Computed values

When RaEuSi4N7 (space group P6_3mc) is calculated with r2SCAN, the magnetic moment is 0.46 μB/atom.
We ran r2SCAN on Y8PtIn2 (space group C2/m) and found that its magnetic moment is 0.00 μB/atom.
We ran r2SCAN+rVV10 on C14H14Cl2FeN3O3 (space group P-1) and found that its magnetic moment is 0.00 μB/atom.
When Sr2VMoO6 (space group Fmm2) is calculated with r2SCAN+U, the magnetic moment is 0.00 μB/atom.
When BaBe2MnCl8 (space group R-3) is calculated with r2SCAN+U, the magnetic moment is 0.42 μB/atom.
When Mg2MnRhAs2 (space group Ibam) is calculated with r2SCAN, the magnetic moment is 0.00 μB/atom.
We ran r2SCAN on Na2Ti2Sb2O (space group I4/mmm) and found that its magnetic moment is 0.00 μB/atom.
We ran r2SCAN+U on SnVSbO6 (space group P-31c) and found that its magnetic moment is 0.00 μB/atom.